First-principles data

With MS0, we obtain for a (101)-oriented MoSi2-type AlAu2 surface (9.3 Å thick) (remark: doubtful: it includes the strain energy of another functional's geometry) a surface energy of 1.5 J/m2. With r²SCAN+rVV10, we obtain for Heusler GaCo2Nb a density of states within about 0.4 eV of the Fermi level of 0.249 states/eV per atom, a spin polarisation near the Fermi level of 79.37 % and a largest spin moment on one atom of 1.160 μB.